DFT results

| Crystal | Space group | Case | Theory | Result |
|---|---|---|---|---|
| Ga7As5Sb2 | R3m | - | PET-OMAD-S+D3(BJ) (machine-learned potential) | lowest optical phonon frequency at Γ (imaginary shown as negative) 28.87 cm^-1 |
| CaNiSi2 | Cmcm | - | HISS | lowest optical phonon frequency at Γ (imaginary shown as negative) 119.0 cm^-1 |
| VNiGe | P-62m | - | PBEsol | ΔHf -0.37 eV/atom |
| α-NbO2 | I41/a | +3.6% shear strain between [001] and [110] | PBEsol | elastic strain energy 3.971 meV per atom; shearing stress (τ) 3.044 GPa |
| Ru4CoAu4 | I4/mmm | -1.2% biaxial strain in the (100) plane | HISS | DOS within ~0.2 eV of EF 0.444 states/eV per atom; spin polarization around the Fermi energy -33.13 %; largest local magnetic moment (spin contribution) 2.547 μ_B |
| Cu7In | Fm-3m | - | PBEsol | lowest optical phonon frequency at Γ (imaginary shown as negative) 78.96 cm^-1 |
| RhNi6AgAl8 | Cmmm | - | PBEsol | DOS within ~0.4 eV of EF 0.404 states/eV per atom |
| Cu7Tl | Fm-3m | - | PBEsol | ΔHf 0.16 eV/atom |